Calculated properties

DFT (r2SCAN) gives tetragonal Zn₃ZrSc₂ (P4/mmm) a reflectance at 450 nm of 48 %, a reflectance at 550 nm of 52 %, a reflectance at 633 nm of 52 % and a reflectance at 650 nm of 51 %.

DFT (r2SCAN) gives AgScS2 (R-3m) a m* of holes parallel to the (001) plane of 0.57 m_0 and a hole effective mass along c of 0.55 m_0.

DFT (r2SCAN) predicts that cubic InRuCoNb (F-43m) has a shortest Co–In distance of 2.72 angstrom, a shortest Nb–Co distance of 2.72 angstrom and a shortest Nb–Ru distance of 2.72 angstrom.

DFT (r2SCAN) predicts that Y3Au2Al4 (C2/m) has an Im ε_inter at ħω = 3 eV of 12 and an Im ε_inter at ħω = 5 eV of 8.1.